γ-Ni31Si12, Ne_{i} by r²SCAN -> change in total magnetization of the cell upon insertion of one Ne atom 0.00 Bohr magnetons
CsDyMo2O8 in #13 by r²SCAN (remark: 4f levels left out) -> calculated bandgap energy 3.9 eV
Cr5N6 in P63/mcm, interstitial Ga by r²SCAN -> change in total magnetization of the cell upon insertion of one Ga atom 3 Bohr magnetons
Ag2BeSiSe4 in #82 by HSE06 -> calculated Eg^dir 2.47 eV, calculated Eg (with SOC) 2.42 eV, density ρ 5.27 g/cm^3, decomposition energy (negative if stable) 10 meV/atom
Ga2Te3 in #9 by r2SCAN+rVV10 -> enthalpy of formation -0.4 eV atom⁻¹ [lab value: Ga2Te3 (F-43m): formation enthalpy = -193 kJ/mol, or -0.40006 eV/atom (298 K, calorimetry)]
SmAsO4 in I41/amd by r²SCAN -> enthalpy of formation -2.6 eV atom⁻¹
GeSiSe4(110) surface in #82 by r²SCAN -> γ_surf 0.4 J/m^2
LuAlO3 in Pnma, interstitial Na by the study of a defect (r2SCAN, against HSE06's band edges, with one trapped carrier's self-interaction removed) -> defect formation enthalpy at mid-gap EF under the growth conditions most favourable to the defect 4.96 eV, ΔEf of the interstitial (EF at mid-gap, μ of the pure element) 4.90 eV
Fe2Co2Al(105) surface in #139 by r²SCAN -> γ_surf 2.8 J/m^2
Rb5O2 in C2/c by r2SCAN+rVV10 -> cell volume per atom 40 Å3/atom
monoclinic Cu2SiS3 in #9, Ga_{Si} by the study of a defect (r2SCAN, against HSE06's band edges) -> defect formation enthalpy at mid-gap EF under the growth conditions most favourable to the defect -0.02 eV
TaV2W2Si10 in #5 by r²SCAN -> calculated bandgap energy 0.0 eV
ZnSnBi2 in #122, Vac_{Zn}^×, μ_Zn at the Zn-rich limit by r2SCAN+rVV10 -> ΔEf 0.4 eV
Li2HgSiO4 in #31 by HSE06 -> calculated bandgap energy 3.0 eV
olivine-type Cd2GeO4 in Pnma by HSEsol -> calculated bandgap energy 2.8 eV [lab value: band gap = 3.15 eV (indirect)]
ScRhAl5(001) surface in #123 by r²SCAN -> γ_surf 1.5 J/m^2
Hf2S in #194 by r²SCAN -> enthalpy of formation -1.2 eV atom⁻¹
CdSiAsP in #24 by r2SCAN+rVV10 -> me* 0.35 m0
Zr3PtN in #63 by r²SCAN -> incompressibility 179 GPa
Mg2Pd(110) surface in #227 by r²SCAN -> γ_surf 1.1 J/m^2
LiZr4Te8 in C2/m by r²SCAN -> net magnetic moment μ 0.0 μB per atom
GaMoO3 in C2/c by r2SCAN+U -> net magnetic moment μ 0.0 μB per atom
CaGa2O4 in #4 by HSE06 -> calculated bandgap energy 4.8 eV
HoRh2Ge2(103) surface in #139 by r²SCAN -> γ_surf 1.3 J/m^2